Simulation summary

Q: What does HISS give for the (100) surface of Sc5NO5 (C2/m) (14.0 Å film)?
A: The calculated band gap Eg is 0.00 eV.

Q: What does SevenNet-0 (machine-learned potential) give for Sn₆CuAu₃Ni₂ (P3̄1m, #162)?
A: The heat of formation is -0.21 eV atom⁻¹.